## a-InGaZnO4 obtained at a quenching rate of 270 K ps⁻¹, Zn atom (bonded to 6 O; to 4 O without the defect; 3.49 Å from the defect) at an O vacancy (charge 0; the missing O was bonded to 1 In, 1 Ga and 2 Zn; nearest metals In at 1.6 Å, Zn at 1.8 Å, Ga at 2.3 Å, Zn at 2.8 Å and Ga at 3.4 Å)
r²SCAN results
remark: not checked against measurements; a learned potential made the glass; with the core hole its sign may differ
initial-state Zn 1s core-level binding energy shift relative to the Zn average in the defect-free film: -0.36 eV
Zn 1s BE shift (initial state only, same atom, defective minus pristine): -0.37 eV

## hydroxylated α-cristobalite SiO2(101) (single silanols, 4.9 OH/nm²), N atom (in C6H19N3OTa; bonded to 2 C and Ta; N-C 1.45 to 1.46 Å, N-Ta 2.00 Å) of the adsorbed product of the step O-Ta(NMe2)4* + H2O → O-Ta(NMe2)3(OH)* + HNMe2 (earlier: Ta(NMe2)5 binds at O-H and loses NMe2 as HNMe2), at a coverage of 0.61/nm²
r2SCAN+rVV10 results
remark: the product may have lower forms
height relative to the topmost heavy atom of the surface before adsorption: 2.5 Å